formula  symmetry  case  theory  remark  ionization potential (IP) [eV]
RbAlSbH (11-20) surface  #160  17.5 Å slab  PBEsol  -  3.78
LiFeN (100) surface  #31  4.3 Å slab  LDA  doubtful  3.47